Computed values

Crystal; Space group; Case; lab value; Theory; Remark; Result
(100) HfYSb surface; P4/nmm; 8.5 Å film; -; HSE06; doubtful: it includes the strain energy of another functional's geometry; surface energy 1.42 J/m^2
Sr3Pt4Zn4; Immm; neutral Zn-on-Pt antisite (3-fold site), 33-atom cell; -; GAM; -; DOS within ~0.4 eV of EF 0.382 states/eV per atom
A15 IrTi₃; -; point defect Mg_Ir, 12.5% Mg; -; HSE06; -; DOS within ~0.4 eV of EF 0.896 states/eV per atom
InAg₃Ca; I4mm; -; -; HISS+SOC; -; DOS within ~0.2 eV of EF 0.339 states/eV per atom
La5Si3O; P63/mcm; -; -; mBEEF; -; DOS within ~0.4 eV of EF 0.505 states/eV per atom
Sb₂S₂Te; R3m; free-standing 2D crystal, 2 layers; -; r2SCAN+D3(BJ); -; "average nearest-neighbor distance 2.818 Å; height difference Δz between the highest and lowest atoms 16.26 Å; average layer-to-layer distance 9.628 Å"
Cu₅Ni₂Pt; I4/mmm; -; -; MACE-MPA-0 (machine-learned potential); -; ΔHf -0.05 eV atom⁻¹
LuLaO₃; Pnma; -; optical gap 5.6 eV (perovskite); HSE06; -; "calculated max. energy gap near EF 6.362 eV; calculated HOMO-LUMO gap 6.362 eV"
HgSn₅Se₆; C2/m; -; -; PET-OMat-S (machine-learned potential); -; ΔHf -0.37 eV atom⁻¹
Fe2Pt; Fd-3m; Ni substituting for Pt, 1 in 8; -; GGA-PBEsol; -; "DOS within ~0.4 eV of EF 0.893 states/eV per atom; spin polarisation in the vicinity of the Fermi level -5.22 %; total spin moment ms of the cell 39.34 Bohr magnetons; highest spin magnetic moment among all atomic sites 2.258 Bohr magnetons"
WNb₂; -; slab model of the (001) surface, about 10 Å thick, with Ta for the outermost Nb; -; optPBE-vdW; -; work function φ 4.28 eV
CaLaPt2Ni6B2; P6/mmm; -; -; r²SCAN; -; "cell parameter a 5.153 Å; length of lattice vector c 7.026 Å"
BiRh₄Sr₂Sb₃; C222; point defect v_Sr×, 30-atom cell; -; r2SCAN+SOC; -; DOS within ~0.4 eV of EF 0.669 states/eV per atom
AlCu₅AgPt; R3m; -; -; vdW-DF-C09; doubtful: it includes the strain energy of another functional's geometry; ΔHf -0.08 eV atom⁻¹
CsAu2F7; C2/c; (001) surface, 6.3 Å film; -; HISS+SOC; -; conduction band minimum below the vacuum level 4.58 eV
KCsTeSe; P3m1; -; -; TASK; -; directionally averaged hole effective mass (harmonic mean) 2.569 m_e